DFT results

HSE12s predicts that a Pt-on-Ir substitution in IrMgP [P21/c] (dopant: Pt, 25%) has a density of states within about 0.4 eV of the Fermi level of 0.187 states/eV per atom.
r2SCAN+rVV10 gives a neutral Mn vacancy in MnFe2Al [F-43m] (32-atom cell, from the pure elements) a defect formation energy of 1.25 eV.
HSE06 predicts that an Al-on-In substitution in wolframite indium niobate (sublattice concentration 1/4) has a calculated widest gap near the Fermi level of 4.828 eV and a calculated gap between filled and empty levels of 4.828 eV.
r2SCAN+D3(BJ)-ATM gives PdGe3P2 [P1] a volume of 18.5 Å³/atom.
PBEsol gives a (11-20)-oriented surface of GdKS2 [R-3m] (4.0 Å thin film) an electron affinity of 2.94 eV.
HSE06 gives a N-on-C substitution (site 2 of 7) in TaSi6C7 [R3m] (dopant: N, 14.3%) a density of states within about 0.4 eV of the Fermi level of 0.122 states/eV per atom.
r2SCAN+rVV10 predicts that a (100)-oriented surface of NiIrCaP2 [I-4m2] (3.9 Å thin film) has a density of states within about 0.2 eV of the Fermi level of 0.652 states/eV per atom.
MVS predicts that a Zn-on-Ga substitution in GaNb2N [P63/mmc] (dopant: Zn, 12.5%) has a density of states within about 0.4 eV of the Fermi level of 0.450 states/eV per atom.